Calculated properties

Formula	Space group	System	Method	Remark	Isotropic hyperfine interaction with the ²⁹Si nucleus [MHz]	A<sub>dip</sub>(²⁹Si) (A∥ = A<sub>iso</sub> + 2A_dip) [MHz]
Si	-	As–vacancy defect pair (As<sub>Si</sub>–Vac<sub>Si</sub>), charge 0, spin 1/2, about Cs symmetry, nucleus: Si with 4 Si at 2.35 to 2.36 Å, 3.83 Å from the atom with the most spin, mean of 2 alike	PBEsol on HSE06 geometries	the isotropic part lacks core polarization	-25.2	-4.27
α-quartz O<sub>2</sub>Si	P3<sub>2</sub>21	vanadium on the Si site, charge -1, spin 1, about C2 symmetry, nucleus: Si with 4 O at 1.58 to 1.63 Å, 3.16 Å from the atom with the most spin, mean of 2 alike, the higher in isotropic coupling's size of 2 such	HSE06	the isotropic part lacks core polarization	-6.33	-0.77
beta-N<sub>4</sub>Si<sub>3</sub>	P6<sub>3</sub>/m	Hf on the Si site (Hf<sub>Si</sub>), charge -1, spin 1/2, about Cs symmetry, nucleus: Si with 4 N at 1.67 to 1.74 Å, 3.24 Å from the atom with the most spin	r²SCAN on HSE06 geometries	the isotropic part lacks core polarization	-13.5	-1.01
4H-SiC	P63mc	Cl on C's site next to interstitial H, 4H polytype, charge +1, spin 1/2, on the quasi-cubic site of C, about C1 symmetry, nucleus: Si with 3 C at 1.83 Å, 1 Cl at 2.51 Å and 2 Si at 2.61 to 2.62 Å, with the most spin	r²SCAN on HSE06 geometries	the isotropic part lacks core polarization	-160	-49.3